Calculated properties

compound & system & functional & remark & result \\
\hline
amorphous SiO2 with 4.1 Si-CH3 per nm² & etch step (*O)2Si(CH3)2 + HF(g) + H2O(g) → (*O)2SiF(CH3) + CH4(g) + H2O(g) (HF replacing CH3, with H2O as the proton's relay), at the Si that starts bonded to O at 1.64, O at 1.65, C at 1.84 and C at 1.85 Å, whose 1.85 Å bond breaks, 1.45 nm² cell & HSE06-D3(BJ)//r2SCAN+rVV10 & not checked against measurements; one patch of a glass that a learned potential made; one site of one small amorphous model & total binding energy of the two coadsorbed reactants relative to the free molecules and surface (negative if bound) -0.95 eV; rxn energy (sep. reactants → sep. products, best site found) -2.17 eV \\
Si(100)-(2×1), with one H on each dimer atom & etch step (*Si)2(*SiH)SiF + HF(g) + HF(g) → (*Si)2SiF2 + *SiH2 + HF(g) (HF breaking the Si-Si dimer bond, with a second HF as the proton's relay), 1.18 nm² cell & HSE06-D3(BJ)//r2SCAN+rVV10 & not checked against measurements & total binding energy of the two co-adsorbed molecules before reaction (negative if bound) -0.63 eV; most favorable ΔE$_{r}$ among the sites examined, with reactants and products both at infinite separation -1.38 eV \\